First-principles data

With DD-RSH-CAM, we obtain for Y on Bi's site in BiSbTe3 (P2/m) (an ordered alloy) a distance from the Y atom to its nearest neighbour, Te (charge 0) of 3.07 Å and a displacement of the Y atom from the lattice site (charge 0) of 0.16 Å.